Calculated properties

| Formula | Case | Theory | Remark | Final-state energy, E$_{FS}$, with the bare neutral site and HF in the gas phase as the energy zero [eV] |
|---|---|---|---|---|
| regular Ga-O bond near the a-HfO$_{2}$/a-InGa$_{3}$Zn$_{2}$O$_{8}$ interface | 2.2 Å into the amorphous InGa3Zn2O8 from interface 1, total charge 0, reaction: Ga-O + HF → Ga-F + H-O | r2SCAN+rVV10 | one path at one site in one model; the bonds that change differ from those named; an end point may not be fully relaxed; the path dips below its end; the products have a lower arrangement; not checked against measurements | -0.30 |
| regular Ge-O bond near the interface of GeO2 on Ge(001) | 1.4 Å into the amorphous GeO2 from interface 1, total charge 0, reaction: Ge-O + HF → Ge-F + H-O | r2SCAN meta-GGA | one path at one site in one model; may include a change elsewhere in the stack; the bonds that change differ from those named; not checked against measurements | -0.36 |
| regular Si-O bond near the a-HfO$_{2}$/a-SiO$_{2}$ interface | 1.3 Å into the amorphous SiO2 from interface 1, total charge 0, reaction: Si-O + HF → Si-F + H-O | r2SCAN meta-GGA | one path at one site in one model; an end point may not be fully relaxed; not checked against measurements | 1.10 |
| normal In-O bond near the amorphous SiO$_{2}$/amorphous InGaZnO$_{4}$ interface (model 2) | 0.4 Å into the amorphous SiO2 from interface 1, total charge 0, reaction: In-O + HF → In-F + H-O | r2SCAN+rVV10 | one path at one site in one model; the bonds that change differ from those named; the end is hardly a minimum; not checked against measurements | 0.85 |
| regular silicon-silicon bond near the interface of SiO$_{2}$ on Si$_{0.5}$Ge$_{0.5}$(001) biaxially strained to match silicon | 1.6 Å into the Si0.5Ge0.5 from interface 1, total charge 0, reaction: Si-Si + HF → Si-F + H-Si | r2SCAN+rVV10 | one path at one site in one model; the products have a lower arrangement; not checked against measurements | -0.30 |
| an O vacancy near the interface of SiO2 on Si(001) | 0.0 Å into the Si from interface 1, total charge 0, reaction: Si-Si + HF → Si-F + H-Si | HSE06 hybrid DFT | one path at one site in one model; an end point may not be fully relaxed; the path dips below its end; not checked against measurements | 0.01 |